Calculated properties

* amorphous Al₂O₃/bixbyite In₂O₃(001) heterostructure containing a near-interface W_In center with extra H, located in bixbyite-type In₂O₃ at a distance of 0.9 Å from interface 1: DFT (r2SCAN) (remark: one site in one model; the passivant doesn't stay bonded at the defect; its depth differs with its charge; not checked against measurements) binding energy (positive if bound) relative to interstitial H 7.3 Å into the bixbyite In2O3 (Fermi level at the VBM of bixbyite In2O3) 0.09 eV, binding energy (positive if bound) relative to interstitial H 7.3 Å into the bixbyite In2O3 (Fermi level at mid-gap of bixbyite In2O3) 0.09 eV, binding energy (positive if bound) relative to interstitial H 7.3 Å into the bixbyite In2O3 (Fermi level at the CBM of bixbyite In2O3) 0.09 eV